First-principles data

a photodiode's simulation (drift-diffusion, with HSE06's gap and AMSET on r2SCAN's bands) gives trigonal Mg$_{5}$CdS$_{6}$ (space group No. 157) (wavelength: 355, thickness: 2000, diameter: 80, bias: 5, gap: HSE06, bands: semilocal) a quantum efficiency at 355 nm of 0.00 % and a bandwidth-efficiency product of 0.00 GHz.